hybrid DFT (HSE06) run on Sr3Cr2NbO9 (P-3m1) finished: computed minimum direct band gap = 1.34 eV
G0W0@r²SCAN, plus r²SCAN's shift by spin-orbit coupling run on K₂CuIn₃Se₆ (C2/c), geometry optimized at the r²SCAN+rVV10 level finished: computed minimum direct band gap = 2.06 eV